Computed values

Within transition-state theory on ωB97M-V//r2SCAN+rVV10, ZrCl4 adsorbed on a full inhibitor layer of butanethiol (bound by BuSH + OH* → C4H9S* + H2O; 3.3 per nm²) on a-HfO₂ with a surface OH coverage of 6.7 per nm² (1.19 nm² of surface per supercell) (remark: not checked against measurements; one patch of a glass that a learned potential made; with estimated vibrations) is found to have a Arrhenius activation energy of molecular desorption (250 °C) of 1.74 eV, a log10 of the rate constant of molecular desorption in s⁻¹ (150 °C) of -1.7, a log10 of the rate constant of molecular desorption in s⁻¹ (250 °C) of 2.3 and a log10 of the rate constant of molecular desorption in s⁻¹ (350 °C) of 5.0.
The reaction HfCp(NMe2)3 → Hf(C5H5)(NMe2)2* + NMe2* (HfCp(NMe2)3 = (cyclopentadienyl)tris(dimethylamido)hafnium) at a full inhibitor layer of 1-octanethiol (bound by OctSH → C8H17S* + ½ H2; 5.7 per nm²) on bare (0001) face of ruthenium (1.57 nm² surface unit cell, gas-phase pressure of 10 Pa) was studied in transition-state theory on r2SCAN+rVV10 (remark: not checked against measurements; a structure isn't fully relaxed; a surface atom is drawn up, over an unknown barrier; from a constrained structure, not a true saddle; the inhibitors move aside, over an unknown barrier; with estimated vibrations), where its log10 of the prefactor of the reaction from the adsorbed state in s⁻¹ (250 °C) equals 8.4 and its log10 of the rate constant of the reaction from the adsorbed state in s⁻¹ (250 °C) equals -71.0.
Tricarbonyl(cycloheptatriene)molybdenum adsorbed on a full inhibitor layer of ethanol (bound by EtOH → C2H5O* + ½ H2; 6.7 per nm²), less one molecule per cell, on bare TiN(100) (1.78 nm² cell, gas at 10 Pa) was studied in transition-state theory on rev-vdW-DF2//r2SCAN+rVV10 (remark: not checked against measurements; with estimated vibrations), where its log10 of the equilibrium fractional coverage by the intact molecule, ignoring reactions (250 °C) equals -9.8.
Within r2SCAN+rVV10, the reaction Ru(EtCp)2 → Ru(EtCp)* + EtCp* (Ru(EtCp)2 = bis(ethylcyclopentadienyl)ruthenium) at a full inhibitor layer of 1,3-diisopropylimidazol-2-ylidene (bound by IiPr → IiPr*; 1.3 per nm²), less one molecule per cell, on bare (111) face of copper (1.48 nm² of surface per supercell) (remark: not checked against measurements) is found to have a transition-state energy (relative to the separated reactants) of 0.96 eV, an activation barrier (from the adsorbed state) of 2.18 eV and a reaction energy (from the separated reactants to the adsorbed products) of -0.76 eV.
Within transition-state theory on optB88-vdW//r2SCAN+rVV10, the reaction C5H14NSi* → CH3* + C4H11NSi* at a full inhibitor layer of (dimethylamino)trimethylsilane (bound by SiMe3(NMe2) → SiC5H14N* + H*; 2.7 per nm²) on bare Si-Co-Si-terminated CoSi₂(111) surface (1.10 nm² of surface per supercell) (remark: r2SCAN+rVV10 missed its lab check on layers' densities and losses; faster ways of decomposing weren't searched; the products may lie far above their lowest places; with estimated vibrations) is found to have a log10 of the net rate per site in s⁻¹, ignoring competing reactions (150 °C) of -18.0, a log10 of the net rate per site in s⁻¹, ignoring competing reactions (250 °C) of -12.1, a log10 of the net rate per site in s⁻¹, ignoring competing reactions (350 °C) of -8.1 and a log10 of the net rate per site in s⁻¹, ignoring competing reactions (450 °C) of -5.2.
Within transition-state theory on rev-vdW-DF2//r2SCAN+rVV10, the reaction MoCl5 → MoCl5* (between the inhibitors) at a full inhibitor layer of CF3C2H4SH (bound by CF3C2H4SH → C3H4SF3* + ½ H2; 6.1 per nm²), less one molecule per cell, on bare W(110) (1.48 nm² cell, gas at 10 Pa) (remark: not checked against measurements; from a constrained structure, not a true saddle; the inhibitors move aside, over an unknown barrier; the reference layer relaxed to a lower form; the top may be a constrained point on the way into the layer; with estimated vibrations) is found to have a log10 of the net rate per site in s⁻¹, ignoring competing reactions (250 °C) of -15.3, a log10 of the net rate per site in s⁻¹, ignoring competing reactions (400 °C) of -12.2 and a log10 of the net rate per site in s⁻¹, ignoring competing reactions (550 °C) of -10.2.
Within ωB97M-V//r2SCAN+rVV10, H2 adsorbed on methylated amorphous SiO2 (a model of SiOCH), with 2.8 Si-CH3 and 1.4 OH per nm², carrying the product of O-H* + Ru(acac)2(CO)2 → O-Ru(acac)(CO)2* + Hacac (1.45 nm² cell) (remark: not checked against measurements; one patch of a glass that a learned potential made; the slab may have a lower form) is found to have a molecular adsorption energy (negative if bound) of -0.53 eV.
Within r2SCAN+rVV10, the reaction Ru(C5H5)(CO)2* + H2 → RuH(CO)2* + CpH on β-Si3N4(0001) with 6.0 OH and 6.0 NH per nm², carrying the product of O-H* + RuCpEt(CO)2 → O-Ru(C5H5)(CO)2* + C2H6 (1.50 nm² of surface per supercell) (remark: not checked against measurements; the slab has a lower form) is found to have a reaction energy (from the separated reactants to the adsorbed products) of 0.21 eV, a reaction energy (from the separated reactants to the separated products) of 1.62 eV, a reaction energy (from the separated reactants to the separated products, with the surface annealed) of 1.18 eV and a desorption energy of the gaseous product of 1.41 eV.
The reaction [C12H28NSi]* + Mo(CO)6 → [C12H28NSi]Mo(CO)5* + CO at a full inhibitor layer of (dimethylamino)dimethyl(octyl)silane (bound by SiMe2(nOct)(NMe2) → SiC12H28N* + ½ H2; 2.6 per nm²) on bare Mo(110) (1.54 nm² cell, gas at 10 Pa) was studied in transition-state theory on r2SCAN+rVV10 (remark: not checked against measurements; from a constrained structure, not a true saddle; with estimated vibrations), where its log10 of the net rate per site in s⁻¹, ignoring competing reactions (150 °C) equals -16.7, its log10 of the net rate per site in s⁻¹, ignoring competing reactions (250 °C) equals -14.2 and its log10 of the net rate per site in s⁻¹, ignoring competing reactions (350 °C) equals -12.5.